Simulation summary

In the lab, O2Si (quartz, P3121) shows a band gap of 9.0 eV (approximate). At the HSE12 level, fluorite-type O$_{2}$Si shows a theoretical electronic band gap of 4.07 eV.
At the rVV10 level, rhombohedral C$_{4}$Cl$_{3}$CoGeO$_{4}$ in R3 shows an effective mass of electrons of 2.38 m_e.
According to GGA-PBEsol, Ni4Ag3In3 in P2/m has a lowest ω$_{opt}$(Γ) (< 0 if imaginary) of 54.39 cm⁻¹.
According to GGA-PBEsol, pyrite-type N$_{2}$Pt (+1.6% biaxial strain in the (001) plane) (remark: doubtful) has an effective mass of electrons of 0.65 m_e.
At the rVV10 level, orthorhombic AgAuCuSn in Pmmm shows a density of states N(E) averaged over approximately E$_{F}$ ± 0.2 eV of 0.320 states/eV per atom.
According to r2SCAN+rVV10, trigonal S$_{7}$SeSn$_{2}$Ta$_{2}$ in P3m1 has a volume of 21.6 Å³/atom.
At the AM05 level, orthorhombic Fe$_{4}$MnPt$_{3}$ in Pmmm shows a theoretical electronic band gap of 0.00 eV.
At the LDA level, rhombohedral MoS$_{2}$Te$_{2}$W in R3m (remark: doubtful: it includes the strain energy of another functional's geometry) shows a formation enthalpy of -0.59 eV atom⁻¹.